Calculated properties

## TlInCl6 (C2), -1.2% biaxial strain in the (001) plane
HSE06+D3 results
calculated E_gap: 3.84 eV